DFT results

Calculations on monoclinic TiV₃O₉ [Cc] with r²SCAN+U, with HSE06's ε∞ yield a frequency of the highest optical mode at the Γ point (LO–TO splitting included) of 1018 cm-1 and a static birefringence Δn(0) of 0.502.